{"formula": "RbScCdBr6 (rubidium scandium cadmium bromide)", "sg": "P312, No. 149", "xc": "DFT (PBEsol)", "lowest zone-centre optic mode frequency (negative when imaginary) [cm-1]": 30.64, "mean electronic dielectric constant ε_∞": 3.351, "long-wavelength index of refraction (isotropic average)": 1.831, "extraordinary minus ordinary refractive index": -0.196}
{"formula": "Sc2AlN3 (scandium aluminum nitride)", "sg": "I4/mmm, No. 139", "xc": "DFT (PBEsol)", "lowest zone-centre optic mode frequency (negative when imaginary) [cm-1]": 139.5}
{"formula": "Zn3STe2", "sg": "P3m1", "xc": "DFT (PBEsol)", "electron effective mass [m_e]": 0.11}
{"formula": "C11b Ti2Pd", "xc": "DFT (r2SCAN)", "lowest zone-centre optic mode frequency (negative when imaginary) [cm-1]": 151.9}
{"formula": "Ba3In2As4 (barium indium arsenide)", "sg": "C2/c, No. 15", "xc": "hybrid DFT (HSE06)", "calculated E_gap [eV]": 1.37}
{"formula": "Zr2AuZn intermetallic", "sg": "P4/mmm, No. 123", "xc": "HISS", "calculated E_gap [eV]": 0.00}
{"formula": "CsBaSb (cesium barium antimonide)", "sg": "P4/nmm, No. 129", "xc": "DFT (PBEsol)", "lowest zone-centre optic mode frequency (negative when imaginary) [cm-1]": 37.49}
{"formula": "V3N", "sg": "P6322", "xc": "hybrid DFT (HSE06)", "density of electronic states g(E) within roughly 0.2 eV on either side of the Fermi level [states/eV per atom]": 0.654}
{"formula": "YRuSi", "sg": "P4/nmm", "xc": "r2SCAN+rVV10", "cell volume per atom [Å³ per atom]": 19.0}
{"formula": "MoRu2RhAl2 intermetallic", "sg": "P4mm, No. 99", "xc": "hybrid DFT (HSE06)", "cell volume per atom [Å³ per atom]": 13.5}
{"formula": "ordered In0.75Al0.25P0.25As0.75", "sg": "R3m, No. 160", "xc": "MACE-MPA-0 (machine-learned potential)", "remark": "without LO-TO splitting", "ω_max(Γ) [cm-1]": 331}
{"formula": "Zr8Pt2AgAu intermetallic", "sg": "I4/mmm, No. 139", "case": "(100) in-plane biaxial strain of -1.6%", "xc": "MACE-MPA-0 (machine-learned potential)", "energy difference ΔE with respect to the unstrained lattice [meV per atom]": 6.202, "average in-plane normal stress (+ tensile, − compressive) [GPa]": -3.194}
{"formula": "Ta2PtGa3 intermetallic", "sg": "R-3m, No. 166", "xc": "DFT (r2SCAN)", "mass density [g/cm³]": 13.76, "average nearest-neighbor distance [Å]": 2.660, "length of lattice vector a [Å]": 5.118, "cell length c [Å]": 12.23, "⟨d⟩ from the Ga site to its 6 NNs [Å]": 2.545}
{"formula": "Ti4GaGe", "sg": "P-6m2", "xc": "PET-MAD-S 1.6 (machine-learned potential)", "elastic stiffness c44 [GPa]": 56.72, "ν (Hill average)": 0.285, "polycrystalline longitudinal elastic wave velocity v_l [km/s]": 5.989, "shear sound speed (polycrystalline) [km/s]": 3.282, "θ_D from the mean sound velocity [K]": 434.1}
{"formula": "MgCd2Sn intermetallic", "sg": "P4/mmm, No. 123", "xc": "DFT (LDA)", "density of electronic states g(E) within roughly 0.2 eV on either side of the Fermi level [states/eV per atom]": 0.389}
{"formula": "HfAg2In", "sg": "P2/m", "xc": "DFT (PBEsol)", "density of electronic states g(E) within roughly 0.2 eV on either side of the Fermi level [states/eV per atom]": 0.453, "mean Fermi speed [10⁵ m/s]": 5.449, "G_Hill [GPa]": 27.43, "modulus of elasticity (Hill average) [GPa]": 75.10, "direction-averaged Drude plasma frequency [eV]": 5.014, "mean ρ_0 × λ over crystal directions [10⁻¹⁶ Ω m²]": 13.04}
{"formula": "W3SSe5", "sg": "P3m1, No. 156", "xc": "GFN1-xTB (tight binding)", "lowest zone-centre optic mode frequency (negative when imaginary) [cm-1]": 22.45}
{"formula": "KNaSe (potassium sodium selenide)", "sg": "P4/nmm, No. 129", "xc": "DFT (PBEsol)", "electron effective mass [m_e]": 0.24}
{"formula": "Ta2Nb3Bi intermetallic", "sg": "Amm2, No. 38", "xc": "DFT (PBEsol)", "cell volume per atom [Å³ per atom]": 18.6}
{"formula": "ordered GaP0.5As0.5", "sg": "P3m1, No. 156", "xc": "PBEsol on HSE06 bands+SOC", "μ_h in the basal plane at 300 K [cm²/(V s)]": 705.2, "300 K hole mobility along the crystallographic c axis [cm²/(V s)]": 212.7, "μ_p (∥ strained plane, avg., 300 K) [cm²/(V s)]": 705.2, "hole mobility μ_⊥ at 300 K (perpendicular to the strain plane) [cm²/(V s)]": 212.7}
{"formula": "AgAl3 intermetallic", "sg": "Pmmm, No. 47", "xc": "SCAN", "cell volume per atom [Å³ per atom]": 16.3}
{"formula": "TiMnAl2 intermetallic", "sg": "P4/mmm, No. 123", "xc": "optB88-vdW", "calculated E_gap [eV]": 0.00}
{"formula": "SnO (tin oxide)", "sg": "Pmn2_1, No. 31", "case": "[100]–[001] shear strain: +1.2%", "xc": "hybrid DFT (HSE06)", "calculated minimum direct band gap [eV]": 2.771, "observed": "unstrained SnO (P4/nmm): smallest direct gap = 2.27 eV"}
{"formula": "Cu2HgSiS4", "sg": "I-42m, No. 121", "xc": "r2SCAN50+SOC", "calculated E_gap [eV]": 4.21}
{"formula": "Mg3Zn2S5", "sg": "R3m", "xc": "PBEsol+D3(BJ)", "remark": "doubtful: it includes the strain energy of another functional's geometry", "formation energy from the elements [eV/atom]": -1.22}
{"formula": "AgGaTe2O8", "sg": "C2/m, No. 12", "case": "lattice parameters set to AgInTe2O8 values", "xc": "DFT (r2SCAN)", "lowest zone-centre optic mode frequency (negative when imaginary) [cm-1]": 41.54}
{"formula": "Pt7Ni intermetallic", "sg": "Fm-3m, No. 225", "xc": "EAM (force field)", "lowest zone-centre optic mode frequency (negative when imaginary) [cm-1]": 68.77}
{"formula": "ZrTaFeAl3 intermetallic", "sg": "R3m, No. 160", "xc": "AM05", "net magnetic moment μ [μB/atom]": 0.30}
{"formula": "MgLaZnIn2 intermetallic", "sg": "I-4m2, No. 119", "xc": "DFT (PBEsol)", "density of electronic states g(E) within roughly 0.2 eV on either side of the Fermi level [states/eV per atom]": 0.288, "G_Hill [GPa]": 32.47, "modulus of elasticity (Hill average) [GPa]": 82.29, "elastic stiffness c11 [GPa]": 90.14, "elastic stiffness c12 [GPa]": 43.63, "elastic stiffness c13 [GPa]": 41.85}
{"formula": "YPd4CuGa2 intermetallic", "sg": "P4/mmm, No. 123", "xc": "DFT (PBEsol)", "lowest zone-centre optic mode frequency (negative when imaginary) [cm-1]": 39.56}
{"formula": "Kr", "sg": "P6_3/mmc, No. 194", "case": "external pressure of 3 GPa", "xc": "HSE06+BSE", "exciton binding energy (lowest direct state) [eV]": 1.025, "photon energy of the first optically allowed exciton resonance [eV]": 7.906, "n_BSE(589 nm)": 1.622, "observed": "Kr (solid, Fm-3m) at ambient pressure: exciton binding energy = 1.5 eV (single crystal, n=1 Frenkel exciton), refractive index = 1.346 (at 546.1 nm, solid at the triple point)"}
{"formula": "Y2PdTe", "sg": "R3m", "xc": "DFT (PBEsol)", "θ_D from the mean sound velocity [K]": 243.1}